{"compound": "In2PSb", "space_group": "Pm", "system": "neutral P vacancy (site 1 of 3), 24-atom cell, from the pure elements", "method": "DFT-PBEsol", "energy of formation [eV]": 1.8}
{"compound": "LaNiCu11", "space_group": "P-1", "system": "neutral Ni-on-Cu antisite (next to 12 Cu, 1 La and 1 Ni), 26-atom cell", "method": "DFT-HSE06", "electronic density of states near the Fermi level (within about 0.4 eV) [states/eV per atom]": 0.283}